crystal & case & functional & remark & closest approach of the molecule's Mo to any inhibitor H atom [Å] & h(Mo) of the precursor above the uppermost heavy atom of the unperturbed layer [Å] & net molecular charge in the adsorbed state (Bader partitioning) [e] \\
\hline
amorphous Si$_3$N$_4$ film surface with NH$_2$ and NH site densities of 4.3 and 4.3 nm⁻², respectively & MoO2Cl2 adsorbed on a full inhibitor layer of pivalic acid (bound by tBuCOOH + NH2* → C5H9O2* + NH3; 3.4 per nm²), slab cell with a surface area of 1.16 nm² & r²SCAN+rVV10 & one patch of a glass that a learned potential made; the slab has a lower form & 3.25 & 1.9 & -0.01 \\